Relaxed structures from a DFT study of the recoil ejection of H3O from the surface of initially bare amorphous HfO2, then modified (added HBr: 10.0 per nm²)

They can include metastable forms, forms that only their symmetry keeps from distorting, and reference structures, such as a clean host or a free molecule. Many lattices were held, and may come from another functional. Learned potentials proposed many of the starting structures, and made any amorphous part.

A slab (12 Br, 18 H, 28 Hf and 59 O atoms), relaxed in r2SCAN with the first 49 atoms held:
117
Lattice="11.0452 0 0 -0.3012 10.8186 0 0 0 29.4" pbc="T T F"
H 3.936 6.808 2
O 4.147 7.473 2.655
H 0.503 1.544 3.021
H 2.618 3.776 3.005
O 1.034 0.885 3.479
O 1.971 3.436 3.627
H 6.892 8.544 3.691
O 1.544 9.102 3.87
O 9.528 8.735 4.066
Hf 3.057 7.979 4.209
H 4.377 10.627 4.22
O 2.018 6.307 4.3
O 4.565 9.685 4.311
O 6.901 8.257 4.61
Hf -0.088 9.996 4.559
O 10.165 4.413 4.75
Hf 2.333 1.742 4.914
O 4.261 1.958 4.916
Hf 1.026 4.792 4.981
H 6.879 6.044 4.958
O 9.872 0.572 5.287
O 6.962 5.309 5.578
O 7.571 2.533 5.751
Hf 8.725 8.243 5.782
O 1.72 0.124 5.932
Hf 5.617 9.168 6.042
O 1.548 3.061 6.13
Hf 8.717 4.309 6.109
O 3.958 7.954 6.117
Hf 5.618 2.347 6.356
O 9.403 6.454 6.39
O 10.53 9.066 6.431
O 5.564 0.263 6.567
Hf 8.797 1.012 6.78
O 7.66 9.826 6.836
O 0.983 5.385 6.872
O 5.046 4.194 6.951
O 6.887 7.56 6.973
O 9.74 2.813 7.215
Hf 6.206 5.764 7.69
O 1.466 8.172 7.661
Hf 0.733 10.249 7.7
Hf -0.152 6.857 7.828
Hf 0.517 3.438 7.92
O 7.726 4.499 7.956
O 4.279 2.079 8.061
O 6.846 1.814 8.203
Hf 3.387 7.977 8.179
O 5.192 9.052 8.168
O 9.932 0.175 8.254
O 0.976 1.451 8.32
O 4.191 6.147 8.419
O 2.781 10.185 8.529
Hf 5.141 0.312 8.644
O 10.386 5.094 8.706
O 9.382 8.082 8.708
Hf 7.335 8.802 8.764
Hf 4.107 3.94 8.859
O 2.168 3.941 9.081
O 6.801 6.966 9.464
Hf 7.461 3.028 9.607
O 6.512 10.521 9.628
O 5.973 4.516 9.75
O 0.356 9.872 9.721
Hf 10.734 1.065 9.935
O 0.009 3.113 10.075
O 0.345 6.987 10.096
O 2.822 8.209 10.228
O 8.808 1.605 10.278
O 4.241 0.41 10.5
Hf 2.23 10.192 10.6
O 3.92 3.047 10.701
O 8.489 4.386 10.72
Hf 10.413 5.119 10.678
Hf 9.976 8.501 10.663
O 8.078 9.116 10.657
O 1.525 1.134 10.999
O 6.471 2.056 11.11
Hf 1.941 3.135 11.122
Hf 7.214 5.861 11.065
O 1.419 5.127 11.348
O 9.119 6.685 11.262
Hf 7.821 0.172 11.357
Hf 1.948 6.998 11.562
O 9.74 10.611 11.62
Hf 4.759 1.637 12.029
Br 4.545 6.433 12.006
O 0.671 8.634 12.004
O 5.796 10.779 12.424
H 10.131 10.772 12.508
O 3.023 2.631 12.855
H 0.598 8.957 12.929
Br 10.826 3.467 13.022
Br 2.997 10.23 13.198
H 5.687 10.181 13.177
Br 7.15 5.08 13.589
H 2.652 2.437 13.732
Br 8.042 8.667 13.656
Br 8.357 1.427 13.941
O 5.353 2.119 14.047
Br 1.756 6.743 14.179
H 6.247 1.83 14.355
H 5.219 5.307 14.644
H 4.726 2.2 14.807
H 3.684 5.916 14.771
Br -0.112 10.441 14.807
H -0.093 3.404 15.157
O 4.423 5.428 15.244
H 4.036 4.53 15.582
Hf 8.481 10.172 15.776
O 0.113 3.299 16.131
Br 3.152 2.821 16.218
H 1.109 3.093 16.213
Br 5.978 10.258 16.198
H 10.585 2.558 16.533
Br 9.014 8.276 17.267
Br 9.294 1.247 17.486

A slab (12 Br, 18 H, 28 Hf and 59 O atoms), relaxed in PBEsol with the first 49 atoms held:
117
Lattice="11.0452 0 0 -0.3012 10.8186 0 0 0 29.5" pbc="T T F"
H 3.936 6.808 2
O 4.147 7.473 2.655
H 0.503 1.544 3.021
H 2.618 3.776 3.005
O 1.034 0.885 3.479
O 1.971 3.436 3.627
H 6.892 8.544 3.691
O 1.544 9.102 3.869
O 9.528 8.735 4.065
Hf 3.057 7.979 4.209
H 4.377 10.627 4.22
O 2.018 6.307 4.3
O 4.565 9.685 4.311
O 6.901 8.257 4.61
Hf -0.088 9.996 4.559
O 10.165 4.413 4.75
Hf 2.333 1.742 4.914
O 4.261 1.958 4.916
Hf 1.026 4.792 4.981
H 6.879 6.044 4.958
O 9.872 0.572 5.287
O 6.962 5.309 5.578
O 7.571 2.533 5.751
Hf 8.725 8.243 5.782
O 1.72 0.124 5.932
Hf 5.617 9.168 6.042
O 1.548 3.061 6.13
Hf 8.717 4.309 6.109
O 3.958 7.954 6.117
Hf 5.618 2.347 6.356
O 9.403 6.454 6.389
O 10.53 9.066 6.431
O 5.564 0.263 6.567
Hf 8.797 1.012 6.78
O 7.66 9.826 6.836
O 0.983 5.385 6.872
O 5.046 4.194 6.951
O 6.887 7.56 6.973
O 9.74 2.813 7.215
Hf 6.206 5.764 7.69
O 1.466 8.172 7.661
Hf 0.733 10.249 7.7
Hf -0.152 6.857 7.828
Hf 0.517 3.438 7.92
O 7.726 4.499 7.956
O 4.279 2.079 8.061
O 6.846 1.814 8.203
Hf 3.387 7.977 8.179
O 5.192 9.052 8.168
O 9.941 0.172 8.245
O 0.98 1.452 8.313
O 4.198 6.144 8.417
O 2.778 10.179 8.519
Hf 5.149 0.314 8.638
O 10.375 5.084 8.691
O 9.377 8.085 8.692
Hf 7.333 8.804 8.748
Hf 4.114 3.941 8.856
O 2.17 3.941 9.081
O 6.797 6.965 9.446
Hf 7.468 3.025 9.602
O 6.522 10.524 9.611
O 5.98 4.518 9.746
O 0.356 9.869 9.712
Hf 10.737 1.059 9.928
O 0.007 3.111 10.063
O 0.343 6.983 10.06
O 2.833 8.205 10.219
O 8.812 1.602 10.27
O 4.241 0.397 10.484
Hf 9.968 8.502 10.639
O 8.061 9.096 10.646
Hf 2.228 10.186 10.587
O 3.926 3.033 10.681
O 8.494 4.377 10.726
Hf 10.413 5.119 10.66
O 1.526 1.131 10.988
Hf 7.213 5.855 11.038
O 6.471 2.051 11.091
Hf 1.943 3.13 11.102
O 9.122 6.682 11.246
Hf 7.825 0.162 11.342
O 1.392 5.121 11.341
Hf 1.941 6.995 11.533
O 9.734 10.589 11.592
Br 4.501 6.325 11.939
Hf 4.755 1.629 12.013
O 0.666 8.622 11.976
O 5.793 10.781 12.404
H 10.131 10.717 12.506
O 3.036 2.639 12.832
H 0.576 8.97 12.911
Br 10.84 3.431 12.993
Br 2.997 10.238 13.167
H 5.691 10.18 13.171
Br 7.127 5.153 13.57
Br 7.977 8.7 13.586
H 2.692 2.474 13.742
Br 8.365 1.441 13.885
O 5.371 2.1 14.017
Br 1.816 6.798 14.147
H 6.279 1.79 14.312
H 5.226 5.343 14.569
Br -0.137 10.408 14.623
H 3.66 5.948 14.709
H 4.739 2.193 14.793
H -0.046 3.401 15.074
O 4.418 5.45 15.187
H 4.031 4.528 15.501
Hf 8.474 10.186 15.674
Br 3.187 2.815 16.134
H 1.165 3.087 16.148
O 0.155 3.303 16.07
Br 5.999 10.302 16.151
H 10.618 2.539 16.468
Br 9.074 8.307 17.147
Br 9.374 1.231 17.379

A slab (12 Br, 18 H, 28 Hf and 59 O atoms), relaxed in RPBE with the first 49 atoms held:
117
Lattice="11.0452 0 0 -0.3012 10.8186 0 0 0 29.5" pbc="T T F"
H 3.936 6.808 2
O 4.147 7.473 2.655
H 0.503 1.544 3.021
H 2.618 3.776 3.005
O 1.034 0.885 3.479
O 1.971 3.436 3.627
H 6.892 8.544 3.691
O 1.544 9.102 3.869
O 9.528 8.735 4.065
Hf 3.057 7.979 4.209
H 4.377 10.627 4.22
O 2.018 6.307 4.3
O 4.565 9.685 4.311
O 6.901 8.257 4.61
Hf -0.088 9.996 4.559
O 10.165 4.413 4.75
Hf 2.333 1.742 4.914
O 4.261 1.958 4.916
Hf 1.026 4.792 4.981
H 6.879 6.044 4.958
O 9.872 0.572 5.287
O 6.962 5.309 5.578
O 7.571 2.533 5.751
Hf 8.725 8.243 5.782
O 1.72 0.124 5.932
Hf 5.617 9.168 6.042
O 1.548 3.061 6.13
Hf 8.717 4.309 6.109
O 3.958 7.954 6.117
Hf 5.618 2.347 6.356
O 9.403 6.454 6.389
O 10.53 9.066 6.431
O 5.564 0.263 6.567
Hf 8.797 1.012 6.78
O 7.66 9.826 6.836
O 0.983 5.385 6.872
O 5.046 4.194 6.951
O 6.887 7.56 6.973
O 9.74 2.813 7.215
Hf 6.206 5.764 7.69
O 1.466 8.172 7.661
Hf 0.733 10.249 7.7
Hf -0.152 6.857 7.828
Hf 0.517 3.438 7.92
O 7.726 4.499 7.956
O 4.279 2.079 8.061
O 6.846 1.814 8.203
Hf 3.387 7.977 8.179
O 5.192 9.052 8.168
O 9.946 0.176 8.278
O 1.007 1.458 8.361
O 4.178 6.138 8.446
O 2.794 10.189 8.558
Hf 5.163 0.314 8.673
O 10.389 5.097 8.745
O 9.379 8.082 8.774
Hf 7.353 8.789 8.828
Hf 4.1 3.932 8.909
O 2.156 3.964 9.137
O 6.8 6.957 9.525
Hf 7.445 3.025 9.665
O 6.528 10.514 9.696
O 5.956 4.504 9.829
O 0.365 9.865 9.786
Hf 10.753 1.058 9.994
O 0.008 3.116 10.161
O 0.352 6.984 10.173
O 8.81 1.594 10.341
O 2.838 8.196 10.305
O 4.278 0.419 10.567
Hf 2.266 10.194 10.648
O 3.918 3.052 10.797
O 8.487 4.392 10.769
Hf 10.434 5.132 10.753
Hf 9.987 8.48 10.768
O 8.057 9.086 10.797
O 1.535 1.129 11.096
O 6.487 2.052 11.229
Hf 1.936 3.142 11.235
Hf 7.208 5.871 11.182
O 9.123 6.682 11.424
Hf 7.827 0.177 11.467
O 1.458 5.151 11.477
Hf 2.001 7.018 11.731
O 9.74 10.606 11.763
Hf 4.762 1.624 12.164
Br 4.636 6.61 12.233
O 0.605 8.548 12.19
O 5.806 10.736 12.554
H 10.121 10.787 12.652
O 3.03 2.661 12.998
H 0.531 8.893 13.114
Br 10.822 3.486 13.177
H 5.742 10.129 13.313
Br 2.969 10.212 13.294
Br 7.144 4.998 13.705
H 2.622 2.442 13.856
Br 7.939 8.545 14.143
Br 8.376 1.312 14.237
O 5.341 2.047 14.244
Br 1.851 6.74 14.392
H 6.253 1.781 14.551
H 4.74 2.191 15.024
H 5.267 5.347 15.018
H 3.749 5.975 15.165
Br -0.068 10.27 15.168
H -0.048 3.427 15.464
O 4.501 5.501 15.654
H 4.103 4.582 16.007
Hf 8.52 10.064 16.218
O 0.168 3.361 16.44
H 1.179 3.164 16.528
Br 3.258 2.882 16.613
Br 6.04 10.233 16.84
H 10.639 2.609 16.876
Br 9.131 8.209 17.786
Br 9.411 1.278 17.85
